First-principles data

[PBEsol on HSE06 geometries] gallium(III) arsenide, (Ga_As + V_As) complex, charge +2, spin 1/2, about Cs symmetry, nucleus: As with 4 Ga at 2.44 to 2.47 Å, 3.99 Å from the atom with the most spin, mean of 2 alike (remark: probably depends on the cell's size; the isotropic part lacks core polarization; in a test radical the isotropic part was over 25% off the all-electron value): ⁷⁵As isotropic hyperfine coupling constant a_iso = 35.5 MHz, b(⁷⁵As) (anisotropic hf term, A∥ = a + 2b) = 23.4 MHz